First-principles data

## A15 trimolybdenum silicide [Pm-3n]
the RPA on a reaction (on r²SCAN's orbitals) results
energy released on reaction with solid S (RPA): 1.36 eV per S atom

## CaCuP [P63/mmc]
the RPA on a reaction (on r²SCAN's orbitals) results
energy released on reaction with solid S (RPA): 2.30 eV per S atom